GaN (P63mc), recoiling N atom, wurtzite structure, bonded to 4 Ga, 192-atom cell at 0 K, kicked about 3° off [10-10], 59° from pointing at a bonded neighbour, on a line that passes 0.5 Å from the Ga atom 3.7 Å ahead; r2SCAN molecular dynamics (remark: not checked against measurements; from the kinematics of one head-on collision with a free atom); minimum Xe ion energy to give the threshold recoil (for any lasting damage) 56.5 eV; minimum electron energy to give the threshold recoil (for any lasting damage) 113 keV
GaP (F-43m, #216), P primary knock-on atom (PKA), 144-atom simulation box at 0 K, 4 bonded Ga neighbours, knock-on along [0.32 -0.48 1] at 26° to the direction towards one of them, Ga atom 2.1 Å forward along the recoil axis and 1.0 Å off it; r2SCAN molecular dynamics (remark: not checked against measurements; may be off, as a trajectory didn't conserve energy well; from the kinematics of one head-on collision with a free atom); minimum Xe ion energy to give the threshold recoil (for any lasting damage) 60.5 eV; minimum electron energy to give the threshold recoil (for any lasting damage) 384 keV
Sb2Te3, Te primary knock-on atom (PKA), Bi2Te3-type, 6 Sb nearest neighbours, 140 atoms, 0 K, lattice fixed at r2SCAN+rVV10, PKA launched about 3° off [0001], 48° away from a bonded neighbour, passing 2.4 Å from the Sb atom lying 2.1 Å ahead; r2SCAN molecular dynamics (remark: not checked against measurements; from the kinematics of one head-on collision with a free atom); minimum Xe ion energy to give the threshold recoil (for any lasting damage) 10.4 eV; minimum electron energy to give the threshold recoil (for any lasting damage) 427 keV
Si2N2O, recoiling N atom, sinoite structure, axes c < b < a, bonded to 3 Si, 200-atom cell at 0 K, kicked about 3° off [100], 59° from pointing at a bonded neighbour, on a line that passes 1.1 Å from the O atom 2.5 Å ahead; r2SCAN molecular dynamics (remark: this method missed its lab check in oxides; from the kinematics of one head-on collision with a free atom); minimum Xe ion energy to give the threshold recoil (for any lasting damage) 51.7 eV; minimum electron energy to give the threshold recoil (for any lasting damage) 104 keV
BN, B primary knock-on atom (PKA), hexagonal BN structure, bonded to 3 N, 192-atom cell at 0 K, at r2SCAN+rVV10's lattice, kicked about 3° off [0001], 88° from pointing at a bonded neighbour, on a line that passes 0.2 Å from the N atom 3.2 Å ahead; r2SCAN molecular dynamics (remark: not checked against measurements; from the kinematics of one head-on collision with a free atom); minimum Xe ion energy to give the threshold recoil (for any lasting damage) 133 eV; minimum electron energy to give the threshold recoil (for any lasting damage) 159 keV
WS2, recoiling W atom, 2H polytype, bonded to 6 S, 150-atom cell at 0 K, at r2SCAN+rVV10's lattice, kicked along [0.69 0.31 -1 -0.51], 31° from pointing at a bonded neighbour, on a line that passes 1.2 Å from the S atom 2.1 Å ahead; r2SCAN molecular dynamics (remark: not checked against measurements; from the kinematics of one head-on collision with a free atom); minimum Xe ion energy to give the threshold recoil (for any lasting damage) 16.9 eV; minimum electron energy to give the threshold recoil (for any lasting damage) 779 keV